DD-RSH-CAM gives iron at an interstitial site in cubic BAs (#216) a nearest-neighbour distance dNN of Fe (neighbour: B), charge +2 of 2.14 Å, a nearest-neighbour distance dNN of Fe (neighbour: B), charge +1 of 2.09 Å and a nearest-neighbour distance dNN of Fe (neighbour: B), charge 0 of 2.08 Å.